Crystal  Symmetry  Method  Result
C$_{8}$H$_{12}$BClN$_{4}$Se$_{2}$Zn  No. 2  r2SCAN+rVV10  hole mass (at 7° from [1−10]) 2.5 m_e; hole mass (at 4° from [110]) 4.5 m_e; hole mass (at 6° from the normal to the ab plane) 9.8 m_e
MnCaTlBr$_{6}$  No. 147  r2SCAN+U+rVV10  mean Bader charge (Tl) 0.93 e; mean Bader charge (Ca) 1.56 e; mean Bader charge (Mn) 1.36 e; mean Bader charge (Br) -0.64 e